Calculated properties

We ran DFT-r2SCAN on Cr3Te2Se2 [C2/m] and found that its bulk modulus B_0 is 54 GPa.

We ran DFT-PBEsol on K2TaAlO6 [Fm-3m] (-3% [001] uniaxial strain) and found that its theoretical VBM–CBM gap is 0.00 eV.

We ran DFT-PBEsol on BiTaO4 [P2/c] and found that its formation energy per atom is -2.31 eV/atom.

We ran DFT-PBEsol on CuInBr4 [I-4] and found that its bulk modulus B_0 is 8 GPa.

When SnSb3 [R-3m] (-2% [11-20] uniaxial strain) is calculated with DFT-PBEsol, the DOS within ~0.2 eV of E_F is 0.367 states/eV per atom, the E_strain is 2.126 meV atom⁻¹ and the stress along the uniaxial loading direction (positive for tension) is -1.212 GPa.

When AuBiO2 [C2/m] is calculated with SevenNet-l3i5 (machine-learned potential), the bulk modulus B_0 is 41 GPa.

We ran PET-OMat-S (machine-learned potential) on Zr2Co3NiSi4 [C222] and found that its frequency of the lowest Γ-point optical mode (negative values denote imaginary frequencies) is 94.25 cm^-1.

When Cu6Hf2TaAs6 [P-31m] (biaxially strained by -1.5% in the (11-20) plane) is calculated with DFT-r2SCAN, the DOS within ~0.4 eV of E_F is 0.341 states/eV per atom, the E_strain is 4.446 meV atom⁻¹ and the mean in-plane stress σ_∥ (positive = tensile) is -2.811 GPa.

When C16H4F6P2Se2 [P-1] (external pressure of 3 GPa) is calculated with HSE06+D3, the lattice constant a is 3.665 Å, the lattice parameter b is 5.904 Å, the unit-cell parameter c is 15.81 Å, the density is 2.607 g/cm³, the mean NN distance is 1.343 Å and the smallest first-neighbour distance of carbon is 1.077 Å.

When Y2ScHf3Ir6 [Immm] is calculated with optB88-vdW (remark: doubtful: it includes the strain energy of another functional's geometry), the formation energy per atom is -0.95 eV/atom.

We ran DFT-HSE06 on SrPbCr2O8 [I-4m2] and found that its theoretical VBM–CBM gap is 3.84 eV.

We ran rev-vdW-DF2 on delta′-NbN [P63/mmc] (+3% uniaxial strain along [11-20], other dimensions held) and found that its theoretical VBM–CBM gap is 0.00 eV. Measurements on unstrained NbN (δ, cubic, Fm-3m) find a band gap of 0 eV (a metal, no gap).

When Ti8Co6PdPt [P2/m] is calculated with DFT-PBEsol (remark: doubtful), the formation energy per atom is -0.45 eV/atom.

We ran PET-OMat-S (machine-learned potential) on CsCl-type MnRh and found that its polycrystalline P-wave velocity is 5.239 km s⁻¹, its S-wave velocity of the polycrystalline material is 3.007 km s⁻¹ and its θ_D from the mean sound velocity is 413.5 K.

We ran PET-OMat-S (machine-learned potential) on Sc2MnRh3 [P-3m1] (remark: without LO-TO splitting) and found that its top zone-centre optical mode is 251 cm^-1.

We ran DFT-PBEsol on Ti3TaMn4 [C2/m] and found that its formation energy per atom is -0.30 eV/atom.

When Pd2PtAuZn [Cmcm] is calculated with DFT-HSE06, the theoretical VBM–CBM gap is 0.00 eV.

We ran DFT-PBEsol on Cr2B3 [Cmcm] and found that its θ_D from the mean sound velocity is 1004 K.

We ran DFT-PBEsol on V2CrCu [P4/mmm] (remark: without LO-TO splitting) and found that its top zone-centre optical mode is 331 cm^-1.

We ran MS2 on Ba2AlTaO6 [Fm-3m] and found that its electron effective mass is 0.89 m_e.

We ran DFT-PBEsol on RbCdInI4Br2 [C2] (ε_biax = +1.5% in the (001) plane, all other strains zero) and found that its E_strain is 1.770 meV atom⁻¹ and its mean in-plane stress σ_∥ (positive = tensile) is 0.514 GPa.

When kesterite Cu2ZnSiS4 is calculated with DFT-PBEsol, the theoretical minimum direct band gap is 1.594 eV. Experiment gives Cu2ZnSiS4 (wurtz-stannite, Pmn21) a smallest direct gap of 3.32 eV (300 K).

We ran PET-OMAD-S (machine-learned potential) on Sc5In4Ge [P4/mmm] and found that its C44 is 44.12 GPa, its Poisson's ratio ν_H in the Hill approximation is 0.276, its polycrystalline P-wave velocity is 4.492 km s⁻¹, its S-wave velocity of the polycrystalline material is 2.500 km s⁻¹ and its θ_D from the mean sound velocity is 301.3 K.

We ran DFT-r2SCAN on Ga2Al2AsSb3 [Fmm2] and found that its lattice constant a is 8.543 Å, its lattice parameter b is 8.546 Å, its unit-cell parameter c is 12.06 Å, its density is 4.779 g/cm³ and its mean NN distance is 2.551 Å.